Computed values

## RbFe2F7 (P-62m)
r2SCAN meta-GGA results
magnetic polarization (J = μ_0M) from r2SCAN: 0.00 T

## NaMnWCl6 (R3)
r2SCAN meta-GGA results
magnetic polarization (J = μ_0M) from r2SCAN: 0.11 T

## tetragonal W4FeCoB4 (P4/m, #83)
r2SCAN meta-GGA results
magnetic polarization (J = μ_0M) from r2SCAN: 0.00 T

## orthorhombic potassium tetrafluoroferrate(III) (KFeF4) (Cmcm, #63)
r2SCAN meta-GGA results
magnetic polarization (J = μ_0M) from r2SCAN: 0.00 T

## cubic Cs2NaFeF6 (Fm-3m, #225)
r2SCAN meta-GGA results
magnetic polarization (J = μ_0M) from r2SCAN: 0.00 T

## tetragonal Cs2FeAuF6 (P4/mmm, #123)
r2SCAN meta-GGA results
magnetic polarization (J = μ_0M) from r2SCAN: 0.00 T

## rhombohedral MnPtO3 (R-3, #148)
r2SCAN meta-GGA results
magnetic polarization (J = μ_0M) from r2SCAN: 0.00 T

## hexagonal RbLiOs2O6 (P6_3/mcm, #193)
r2SCAN meta-GGA results
magnetic polarization (J = μ_0M) from r2SCAN: 0.00 T

## KCrCl2 (I4/mcm)
r2SCAN meta-GGA results
magnetic polarization (J = μ_0M) from r2SCAN: 0.00 T

## tetragonal RbCrCl4 (P4/mmm, #123)
r2SCAN meta-GGA results
magnetic polarization (J = μ_0M) from r2SCAN: 0.00 T

## monoclinic VWCl5 (Cm, #8)
r2SCAN meta-GGA results
magnetic polarization (J = μ_0M) from r2SCAN: 0.00 T

## tetragonal Sr2FeOsO6 (P4/m, #83)
r2SCAN meta-GGA results
magnetic polarization (J = μ_0M) from r2SCAN: 0.00 T

## rhombohedral Mn2Ir4ZnGa (R-3m, #166)
r2SCAN meta-GGA results
magnetic polarization (J = μ_0M) from r2SCAN: 0.00 T

## RbOsO3 (P63/mmc)
r2SCAN meta-GGA results
magnetic polarization (J = μ_0M) from r2SCAN: 0.00 T

## Li3Cr3S4I4 (R3m)
r2SCAN meta-GGA results
magnetic polarization (J = μ_0M) from r2SCAN: 0.31 T

## L10 iron platinum (P4/mmm, #123)
r2SCAN meta-GGA results
magnetic polarization (J = μ_0M) from r2SCAN: 1.49 T
self-consistent anisotropy field Ba at the r2SCAN level: 17.1 T
self-consistent r2SCAN energy-product limit: 442 kJ/m³
κ (magnetic hardness, r2SCAN, self-consistent): 2.40

## LiNbO3-type FeInO3 (R3c)
r2SCAN meta-GGA results
magnetic polarization (J = μ_0M) from r2SCAN: 0.00 T

## molysite (iron trichloride) (R-3, #148)
r2SCAN meta-GGA results
magnetic polarization (J = μ_0M) from r2SCAN: 0.00 T

## rhombohedral K3Mn2OsH9 (R-3m, #166)
r2SCAN meta-GGA results
magnetic polarization (J = μ_0M) from r2SCAN: 0.00 T

## rhombohedral VTcCl6 (R3, #146)
r2SCAN meta-GGA results
magnetic polarization (J = μ_0M) from r2SCAN: 0.00 T

## rhombohedral MgMnFeOsO6 (R3, #146)
r2SCAN meta-GGA results
magnetic polarization (J = μ_0M) from r2SCAN: 0.33 T

## tetragonal Li2FeInO4 (I-4m2, #119)
r2SCAN meta-GGA results
magnetic polarization (J = μ_0M) from r2SCAN: 0.00 T

## rhombohedral Fe2GaIrO6 (R3, #146)
r2SCAN meta-GGA results
magnetic polarization (J = μ_0M) from r2SCAN: 0.00 T

## trigonal KAu2CrF6 (P-31m, #162)
r2SCAN meta-GGA results
magnetic polarization (J = μ_0M) from r2SCAN: 0.00 T